| Compound | Case | Theory | Remark | Activation barrier (from the adsorbed state) [eV] | Transition-state energy (relative to the separated reactants) [eV] |
|---|---|---|---|---|---|
| SiOCH, modeled as methylated amorphous SiO2 with 2.8 Si-CH3 and 1.4 OH per nm² | reaction O-H* + SiH(NMe2)3 → O-SiH(NMe2)2* + HNMe2 (SiH(NMe2)3 = tris(dimethylamino)silane), simulation cell cross-section 1.45 nm² | rev-vdW-DF2//r2SCAN+rVV10 | r2SCAN+rVV10 missed its lab check on barriers; a higher saddle may lie on the way; one patch of a glass that a learned potential made; the slab may have a lower form | 0.47 | -0.34 |